First-principles data

HfPtO4 in I4_1md, #109, in the GePtO4 lattice
functional: HSEsol
calculated bandgap: 3.40 eV

Nb2PtNi in I4/mmm, #139
functional: r2SCAN+rVV10
calculated bandgap: 0.00 eV

ordered Cd0.75Zn0.25Te in Amm2, #38, uniaxially strained by +3% along [100], zero transverse strain
functional: HSE06
calculated bandgap: 1.42 eV

zinc-blende beryllium sulphide in F-43m, #216, -0.5% equibiaxial strain in (111)
functional: QSGW
calculated bandgap: 4.95 eV
observed: unstrained BeS (F-43m): band gap 5.5 eV

MgZn2SeTe2 in P3m1, #156
functional: SCAN0
calculated bandgap: 2.34 eV

Sc6Ga2N in Fm-3m, #225, -0.5% equibiaxial strain in (001)
functional: HSE06
calculated bandgap: 0.00 eV

KBaHgAs in F-43m, #216
functional: TASK
calculated bandgap: 1.50 eV

RbNa2TaSe4 in I-42m, #121, under 8 GPa
functional: LC-ωPBE+SOC
calculated bandgap: 7.20 eV

CoPdSn4 in P4/mmm, #123
functional: HSE06
calculated bandgap: 0.00 eV

Ca3Ga3Ge2SbO14 in P321
functional: HSE06
calculated bandgap: 5.08 eV

YGe2 in Fddd
functional: HSE06
calculated bandgap: 0.00 eV
observed: YGe2 (Cc (tetragonal), I41/amd): band gap 0 eV (a metal, no gap)

Hf6CNO in P312, -1.5% uniaxial strain along [1-100]
functional: r²SCAN
calculated bandgap: 0.00 eV

ordered Ga0.4Al0.6P0.8As0.2 in Imm2, #44, under 2 GPa
functional: evGW0@r2SCAN
calculated bandgap: 2.14 eV

La2Sc3P4As in Imm2
functional: HSE06
calculated bandgap: 0.00 eV

Ba2Ni3 in P-3m1, #164
functional: WC
calculated bandgap: 0.00 eV

2H-YCuO2, +0.8% equibiaxial strain in (10-10)
functional: PBE0
calculated bandgap: 4.74 eV
observed: unstrained YCuO2 (phase not stated): optical gap 3.5 eV